We ran the bands' velocities (r2SCAN, with PBEsol's spin-orbit correction) on Ca2Ir2Si (C2/c) and found that its plasma energy in r2SCAN, with any correction for spin-orbit coupling is 2.21 eV.
We ran Boltzmann equation in r2SCAN on CaGeN (P4/nmm) (remark: without scattering by electrons; metallic, and in good metals electrons carry most of the heat; the lattice part leaves out scattering by electrons, so may be too high) and found that its electronic thermal conductivity by Wiedemann Franz at 300 K (r2SCAN) is 34.00 W/(m K), its ratio of the best direction's lattice thermal conductivity to the worst's at 300 K by the Boltzmann equation in r2SCAN is 1.13, its lattice thermal conductivity in its worst direction at 300 K by the Boltzmann equation in r2SCAN is 5.97 W/(m K), its mean lattice thermal conductivity at 300 K by the Boltzmann equation in r2SCAN is 6.22 W/(m K) and its mean lattice thermal conductivity in r2SCAN at 300 K in grains of 20 nm is 3.6 W/(m K).
We ran DFT (PBEsol) on Nd3Cu4Sn2Ge2 (Immm) and found that its phonon-limited resistivity at 300 K along the best direction is 13.74 μΩ cm, its ratio of the highest to the lowest resistivity by direction is 2.59, its phonon-limited resistivity at 77 K by Ziman's formula is 4.02 μΩ cm, its rise of the phonon-limited resistivity with temperature at 300 K is 0.354 % per K, its Drude lifetime of the electrons at 300 K is 24.9 fs and its plasma energy in PBEsol is 2.94 eV.
We ran DFT (r2SCAN) on the (110) surface of Nb8Os (I4/mmm) and found that its surface energy is 2.4 J/m².
We ran DFT (r2SCAN) on DyIr2Si2 (I4/mmm) and found that its formation energy is -1.2 eV per atom.
We ran optB86b-vdW on rock-salt PbTe (Fm-3m) and found that its density is 8.08 g/cm³ and its energy above competing phases is -231 meV/atom. As measured, it has a density of 8.2 g/cm³ (rock salt, 300 K).
We ran DFT (r2SCAN) on YTiO3F (C2/m) and found that its volume is 14 Å³ per atom.
When Nd2IrAg (P21/m) is calculated with DFT (PBEsol), the formation energy is -0.5 eV per atom.
We ran DFT (r2SCAN) on Sc2CoGa8 (P4/mmm) and found that its bulk modulus is 96 GPa.
We ran HSE06+D3 on Ba2CaC6O6N6 (R-3) and found that its calculated band gap is 6.1 eV.
We ran DFT (r2SCAN) on the (010) surface of M′-NdTaO4 (remark: 4f levels left out) and found that its ionization potential is 7.4 eV.
We ran DFT (r2SCAN) on the (110) surface of Sr3Nb4O12 (Im-3) and found that its surface energy is 1.4 J/m².